Simulation summary

| formula | symmetry | functional | result |
|---|---|---|---|
| orthorhombic Zn₅K₂P₄ | Cmcm | r2SCAN shifted to the HSE06 gap | refractive index at 589 nm (along a) 3.42; refractive index at 589 nm (along b) 3.57; refractive index at 589 nm (along c) 3.53 |
| monoclinic In₂Ni₄La₃ | C2/m | r²SCAN | formation energy -0.39 eV/atom |
| tetragonal AgNbZr | P4/nmm | r²SCAN | quadrupole coupling size (Nb) 42.7 MHz; highest NQR line (Nb) 7.12 MHz; field gradient Vzz (Ag) -4.06 ×10²¹ V/m²; field gradient's asymmetry (Ag) 0.00 |
| tetragonal Pa₂Ba₃O₅N₂ | I4/mmm | r2SCAN + spin-orbit coupling | valence spin splitting 0.00 meV; valence spin splitting coefficient α 0.00 eV Å; conduction spin splitting 0.00 meV; conduction spin splitting coefficient α 0.00 eV Å |